Computed values

With r2SCAN+rVV10, we obtain for monoclinic TiHfPt2Se8 [P2/m] (remark: doubtful: it includes the strain energy of another functional's geometry) an excess enthalpy over a mechanical mixture of P2/m TiPt3Se8 and P2/m TiHf3Se8 of 54.30 meV atom⁻¹.